monoclinic InSbF6 [C2/m, No. 12] by PET-MAD-S 1.6 (machine-learned potential) -> formation energy -2.56 eV/atom
tetragonal intermetallic Zr8W [I4/mmm, No. 139] by HSE06 hybrid DFT -> formation energy 0.19 eV/atom
triclinic strontium calcium tin oxide SrCaSn4O10 [P1, No. 1] by WC (remark: doubtful: it includes the strain energy of another functional's geometry) -> formation energy -2.00 eV/atom
tetragonal cobalt iridium silicide CoIr5Si3 [I-4m2, No. 119] by rev-vdW-DF2 (remark: doubtful: it includes the strain energy of another functional's geometry) -> formation energy -0.37 eV/atom
orthorhombic magnesium niobium oxide MgNb2O5 [Cmcm, No. 63] by MACE-MPA-0 (machine-learned potential) -> formation energy -2.61 eV/atom
tetragonal magnesium tantalum platinum silicide Mg2TaPt4Si3 [P-4m2, No. 115] by HSE06 hybrid DFT -> formation energy -0.72 eV/atom
GaAlNSb [P3m1] by r2SCAN meta-GGA -> formation energy 0.01 eV/atom
orthorhombic intermetallic Zr6FeGa5 [Immm, No. 71] by r2SCAN meta-GGA (remark: doubtful: it includes the strain energy of another functional's geometry) -> formation energy -0.48 eV/atom
Ru3Ga [Pm-3m] by GGA-PBEsol -> formation energy 0.16 eV/atom
rhombohedral Al2NP [R3m, No. 160] by rSCAN (remark: doubtful: it includes the strain energy of another functional's geometry) -> formation energy -0.85 eV/atom
MoIrCo6 [P4/mmm] by SevenNet-0 (machine-learned potential) -> formation energy -0.04 eV/atom
orthorhombic hafnium palladium bismuth antimonide Hf4Pd4BiSb3 [Fmm2, No. 42] by HSE06+D3(BJ) -> formation energy -0.55 eV/atom
orthorhombic Ti2Pd2GeSi [Pmc2_1, No. 26] by HSE06 hybrid DFT -> formation energy -0.90 eV/atom
gamma-Na2UF6 by r2SCAN-L -> formation energy -3.50 eV/atom
tetragonal cadmium mercury zinc telluride Cd2HgZn2Te5 [I-4m2, No. 119] by DFT-LDA (remark: doubtful: it includes the strain energy of another functional's geometry) -> formation energy -0.30 eV/atom
Cu2ScAlSe4 [Aem2] by r2SCAN meta-GGA -> formation energy -0.91 eV/atom